Within r²SCAN, NbTa2Ti2C5 (space group C2/m) is found to have a net spin moment of 0.00 μ_B/atom.
Within r²SCAN, CaNi4B4 (space group P42/n) is found to have a net spin moment of 0.00 μ_B/atom.
Within r²SCAN, CaCo2Si2 (space group I4/mmm) is found to have a net spin moment of 0.00 μ_B/atom.
SiSeS (space group P2_1/c) was studied in r2SCAN+rVV10, where its net spin moment equals 0.00 μ_B/atom.
Ti2YN (space group Cmmm) was studied in r²SCAN, where its net spin moment equals 0.00 μ_B/atom.
NbNdCa2O6 (space group Pc) was studied in r²SCAN (remark: 4f moments left out), where its net spin moment equals 0.00 μ_B/atom.
Zn5Fe6 (space group C2/m) was studied in r²SCAN, where its net spin moment equals 1.38 μ_B/atom.
Within r²SCAN, Cu3Sr2O5 (space group Cmmm) is found to have a net spin moment of 0.00 μ_B/atom.
CaLaNiMoO6 (space group Pc) was studied in r2SCAN+U, where its net spin moment equals 0.00 μ_B/atom.
Within r²SCAN, BeLiBO3 (space group P-1) is found to have a net spin moment of 0.00 μ_B/atom.
Within r2SCAN+rVV10, BeGeN2 (space group Pna21) is found to have a net spin moment of 0.00 μ_B/atom.
Within r2SCAN+D4, H2S5 (space group C2/c) is found to have a net spin moment of 0.00 μ_B/atom.
Pt2CuCa7O12 (space group C2) was studied in r2SCAN+rVV10 (remark: the magnetic order is undecided), where its net spin moment equals 0.05 μ_B/atom.
Within HSE06+D3, InAlTeS2 (space group Cmc21) is found to have a net spin moment of 0.00 μ_B/atom.
Within r²SCAN, Ti10Si3As3 (space group P-62m) is found to have a net spin moment of 0.00 μ_B/atom.
ordered In2Se0.5S2.5 (space group Pmmn) was studied in r2SCANh, where its net spin moment equals 0.00 μ_B/atom.
Within r²SCAN, KRbSiO3 (space group C2/m) is found to have a net spin moment of 0.00 μ_B/atom.
Within r2SCAN+U, Er2Cu(SO4)2(TeO3)2 (space group P-1) (remark: 4f moments left out) is found to have a net spin moment of 0.00 μ_B/atom.
perovskite CrScO3 was studied in r2SCAN+U+rVV10, where its net spin moment equals 0.00 μ_B/atom.
TiGe (space group Pnma) was studied in r²SCAN, where its net spin moment equals 0.00 μ_B/atom.
Within r²SCAN, Al2Be3Si6O18 (space group P6/mcc) is found to have a net spin moment of 0.00 μ_B/atom.
PbCa2O4 (space group Pbam) was studied in r²SCAN, where its net spin moment equals 0.00 μ_B/atom.
CdAsP (space group Pna2_1) was studied in HSE, where its net spin moment equals 0.00 μ_B/atom.
RhScGe (space group P-62m) was studied in r2SCAN+rVV10, where its net spin moment equals 0.00 μ_B/atom.